Computed values

Sc4Ge2O (I4/mmm), (100) surface, 10.3 Å film by r2SCAN meta-GGA → surface energy 1.29 J/m²
cubic GeC2N4 (Pn-3m, #224) by MACE-MPA-0 (machine-learned potential) → volume 24.2 Å³ per atom
rhombohedral Sb4Te2S (R-3m, #166), neutral S vacancy defect (VS), calculated in a cell of 28 atoms by HSE06+D3(BJ) → theoretical gap between filled and empty levels 0.000 eV
tetragonal strontium manganese iridium phosphide (SrMnIrP2) (I-4m2, #119), (100) slab, film 7.9 angstroms in thickness by BLYP (remark: doubtful: it includes the strain energy of another functional's geometry) → surface energy 0.77 J/m²
rhombohedral intermetallic Fe2CoNi (R3m, #160) by EAM (force field) (remark: doubtful: the cell is unstable against strain in DFT) → shear modulus (Hill average) 45.08 GPa, Young's modulus (Hill average) 122.1 GPa, elastic constant C11 249.9 GPa, elastic constant C12 103.0 GPa, elastic constant C13 69.85 GPa, elastic constant C33 270.1 GPa
monoclinic hafnium cobalt silicide (Hf2CoSi2) (C2/m, #12) by PET-OMat-S (machine-learned potential) → bulk modulus 167 GPa
BaTeO4 (P21/c) by HSE06 hybrid DFT → theoretical widest gap near the Fermi level 4.336 eV, theoretical gap between filled and empty levels 4.336 eV
rhombohedral CdZn4S2Te3 (R3m, #160) by r2SCAN meta-GGA → hole mass (harmonic mean over directions) 0.273 m_e
(100)-oriented monoclinic intermetallic Au4Ag5In surface (C2/m, #12), film 21.7 angstroms in thickness by HSE06 hybrid DFT (remark: doubtful) → density of states within about 0.2 eV of the Fermi level 0.210 states/eV per atom
monoclinic lanthanum platinum germanide (La3Pt2Ge4) (C2/m, #12), Lu incorporated on the La sublattice (LuLa) (site 2 of 2), doped with 16.7% lutetium by optB88-vdW → density of states within about 0.4 eV of the Fermi level 0.503 states/eV per atom
hexagonal lanthanum iridium antimonide (LaIrSb) (P-62m, #189) by r2SCAN meta-GGA → elastic constant C33 156.6 GPa, elastic constant C44 47.76 GPa, Poisson's ratio (Hill average) 0.365, longitudinal speed of sound in a polycrystal 3.778 km/s, transverse speed of sound in a polycrystal 1.742 km/s, elastic Debye temperature 204.9 K
Nb2Si (I4/mcm), (101) surface, 9.8 Å film by DFT-LDA (remark: doubtful: it includes the strain energy of another functional's geometry) → surface energy 2.71 J/m²